{"formula": "the reaction CHCHCCHCHCHCC* + O* → CHCHCCCHCHCC* + OH* on Rh(100)", "xc": "harmonic transition-state theory on rev-vdW-DF2", "remark": "this method missed its lab check on barriers", "log10 of the forward rate constant in site⁻¹ s⁻¹ at 200 °C and unit coverages": -0.5, "log10 of the forward rate constant in site⁻¹ s⁻¹ at 300 °C and unit coverages": 1.9, "log10 of the forward rate constant in site⁻¹ s⁻¹ at 400 °C and unit coverages": 3.5, "log10 kb (s⁻¹ per site, unit coverages) at 300 °C": 2.7}
{"formula": "the reaction HCOOH* → HCOO* + H* on Ru(0001) precovered with 0.6 cymene per nm²", "case": "1.59 nm² cell, cymene: p-cymene", "xc": "optB88-vdW//rev-vdW-DF2", "remark": "not checked against measurements", "energy of reaction with all species adsorbed separately [eV]": -1.10}